Formula	Symmetry	Case	Theory	Relative energy E_rel (reference: Cc ordering) [meV per atom]
HgZn2Te3	Cm	Cm order	HSE06	6.098